the aqueous cleavage of the Si-C bond of Si(OH)3-CH2NH2 (a cluster model of a low-k film, as made or after a plasma) by HF2⁻ (3 additional explicit water molecules, 1 M etchant, associative mechanism) was studied in ωB97M-V/SMD//B3LYP-D4 (remark: this method missed its lab check), where its electronic energy change on forming the reactant complex from the isolated reactants equals -99.8 kJ/mol, its electronic energy of the first saddle point (Si–F bond formation) measured from the separated reactants equals -77.2 kJ/mol, its electronic energy of the intermediate adduct with respect to the isolated reactants equals -99.3 kJ/mol, its ΔE(TS2, Si–C cleavage + H transfer) vs. separated reactants equals 9.3 kJ/mol and its electronic energy of the product complex relative to the isolated reactants equals -193.8 kJ/mol. An O atom (bonded to 3 Hf at 2.07 to 2.23 Å; 5.0 Å into the amorphous HfO2 from the electrode's outer plane) in a stack of W(110)/a-HfO₂/W(110) (+6.2 O/nm²) was studied in LAK ΔSCF on r2SCAN geometries (remark: atoms' shifts narrowly missed their lab check; one small model of the interface; the stack has a lower, rebuilt form; the shift's zero is unsure by a few tenths of an eV), where its O 1s CLS vs. mean BE in a-HfO₂ at 3–5.5 Å from the metal equals -0.17 eV. N on O's site in β-Ga2O3 [C2/m] (on the O site with 3 Ga neighbours at a mean 1.87 Å, net spin 1 μB at charge 0 and 0 μB at charge -1, in a metastable form at charge -1) was studied in DD-r2SCAN (remark: such values missed their lab check), where its E_em for electron capture at q = 0 (vertical, if radiative) equals 0.53 eV and its vertical photoionization energy for electron emission from charge state -1 equals 2.84 eV. the reaction [TeO(HO₂)₂(OH)₃]⁻ + H₂O₂ ⇌ [TeO(HO₂)₃(OH)₂]⁻ + H₂O in aqueous solution (ligand, in any protonation state: peroxide) was studied in DLPNO-CCSD(T)/CBS//B3LYP-D4 plus ωB97M-V/SMD solvation with no outer waters (remark: not checked against measurements, and ωB97M-V/SMD's mean absolute error on binding constants is 8.1 log units), where its log_10 K (25 °C) equals -3.6. The reaction H2O → OH* + H* (dissociative adsorption) on clean Mo(110) (cell cross-section 1.12 nm² parallel to the surface) was studied in r2SCAN+rVV10, where its transition-state Bader charge of the reacting O atom equals -1.22 e and its transition-state Bader charge of the reacting H atom equals 0.22 e. Within RPBE//rev-vdW-DF2, HCOOH* + Cl* -> HCOO* + HCl* on Ni (111) (remark: only an estimate, as no saddle converged) is found to have an energy barrier measured from the isolated adsorbed reactants of 1.17 eV. Within a collision-limit estimate on ωB97M-V//PBE0-D3(BJ), the gas-phase reaction [Sr(NEtMe)2]2 → 2 Sr(NEtMe)2 (remark: not checked against measurements) is found to have a log10 k_∞ (s⁻¹), upper bound, 200 °C of -7.8, a log10 k_∞ (s⁻¹), upper bound, 300 °C of -3.1 and a log10 k_∞ (s⁻¹), upper bound, 400 °C of 0.3. the next CH adsorbed on the (111) face of iridium with an existing adlayer of 7.8 CH/nm² (1.03 nm² of surface per periodic cell) was studied in rev-vdW-DF2, where its net Bader charge of the adsorbate equals -0.29 e, its adsorption-induced work function change equals -0.16 eV and its highest adsorbate normal-mode frequency (harmonic approximation) equals 3009 cm-1. Within BEEF-vdW on rev-vdW-DF2 geometries, an ordered monolayer of the amine C10H6F17N (R-NH2 → RNH2*, R = 1H,1H,2H,2H-perfluorodecyl) on clean W(110) (remark: this kind of calculation missed its lab check) is found to have a grafting density giving the lowest per-molecule energy (of 2.36, 2.83 and 3.54) of 2.83 molecules/nm². the gas-phase reaction SiH2 → SiH + H was studied in a collision-limit estimate on CCSD(T)//PBE0-D3(BJ) (remark: not checked against measurements), where its log10 k_∞ (s⁻¹), upper bound, 200 °C equals -19.1, its log10 k_∞ (s⁻¹), upper bound, 300 °C equals -12.9 and its log10 k_∞ (s⁻¹), upper bound, 400 °C equals -8.6. Within r2SCAN+rVV10, polar orthorhombic Hf₀.₅Zr₀.₅O₂ whose cation sites are 3.12% La and 3.12% Ga, with 1.56% of the O sites vacant to compensate (relaxed lattice parameters and positions (zero stress), one Hf₁₅Zr₁₅LaGaO₆₃ SQS, no configurational averaging) is found to have an average low-frequency dielectric constant at constant strain of 23.3, a static dielectric constant for E ∥ a (long axis), clamped cell of 21.0, a clamped static relative permittivity along b of 24.0 and a κ along the polar axis c (static, fixed strain) of 24.9. P42/nmc tetragonal Hf₀.₅Zr₀.₅O₂, Gd on 12.5% of cation sites, compensating O vacancies on 3.12% of O sites (relaxed lattice parameters and positions (zero stress), one Hf₁₄Zr₁₄Gd₄O₆₂ SQS, no configurational averaging) was studied in HSE06 on r2SCAN+rVV10 geometries (remark: not checked against measurements; the tetragonal cell is distorted, and is tetragonal only on average; nearer to cubic than to tetragonal; 4f levels left out), where its computed band gap (counting any defect levels) equals 5.59 eV. the oxidation of the Ge–H bond in the Ge cluster model Ge(GeH₃)F₂-H by H₂O₂ in aqueous solution (microsolvated by 3 additional H2O, c(etchant) = 1 mol/L, oxidation in multiple steps) was studied in LC-ωPBE-D3(BJ)/SMD//B3LYP-D4 (remark: this method missed its lab check; ωB97M-V's barriers for Ge and SiGe are far above those from measured etch rates), where its Gibbs energy of activation at 25 °C taken as the largest increase from the reactants or any preceding minimum equals 155.4 kJ/mol and its base-10 logarithm of the per-bond Eyring rate in s⁻¹ at 25 °C and an etchant concentration of 1 mol L⁻¹ equals -14.4. Within HSE06 ΔSCF, a Si atom (bonded to 4 Si at 2.35 to 2.39 Å; 2.3 Å from the defect's centre; 3.3 Å into the Si from the interface) at a Si vacancy (charge -1; spin moment 1 μB; 4.8 Å into the Si from the interface) in a stack of SiO₂ on (001) silicon (model 3) (remark: atoms' shifts narrowly missed their lab check; one small model of the interface; the mean of any spin-split line; atoms move off their sites; the frozen core made Si's shifts 12% too large in test molecules) is found to have a Si 2p binding energy shift with respect to the same atom without the defect of -0.48 eV. Within r2SCAN+rVV10, a free-standing (112) film of 6 cation layers cut from anatase (I41/amd) TiO2 (with 2 H2O taken up on each face per 29 Å² cell) (remark: not checked against measurements) is found to have an avg. cation Bader charge, cation layer no. 1 from surface, avg. of both faces of 2.31 e, an avg. cation Bader charge, cation layer no. 2 from surface, avg. of both faces of 2.36 e and an avg. cation Bader charge, cation layer no. 3 from surface, avg. of both faces of 2.36 e. Within RPBE on r2SCAN+rVV10 geometries, one Sb atom on free-standing monolayer GaSe with one Se vacancy in the upper face (remark: not checked against measurements; may not be converged) is found to have a top-to-bottom penetration barrier (E_b) from the as-landed adsorbed state of 2.97 eV and an energy barrier for penetration through the sheet from below, measured from the landing site of 0.82 eV.